Calculated properties

orthorhombic BeB₂C₂ in #59; r²SCAN, without spin-orbit coupling, over all directions; CBM effective mass: 0.20 m0
rhombohedral In₄SnSe₈ in #160; HSE06 with spin-orbit coupling where it matters, over all directions; CBM effective mass: 0.09 m0